Calculated properties

| Compound | Space group | Case | Functional | Mean atomic volume [Å3/atom] |
|---|---|---|---|---|
| Rb4KH5 | #166 | -2% biaxial strain in the (0001) plane | PBEsol | 24.5 |
| RbNaZn2As2 | #99 | - | BLYP | 27.4 |
| La2ZnGe | #225 | - | SevenNet-l3i5 (machine-learned potential) | 26.3 |
| YMnSi | #129 | - | SevenNet-l3i5 (machine-learned potential) | 18.4 |